First-principles data

Q: What does DFT-HSE06 give for the NiCuTe(001) surface [P4/nmm] (thickness t = 17.3 Å)?
A: The calculated band gap is 0.00 eV.

Q: What does DFT-HSE06 give for the Mg6InGa5(010) surface [C2/m] (thickness t = 12.9 Å)?
A: The calculated band gap is 0.00 eV.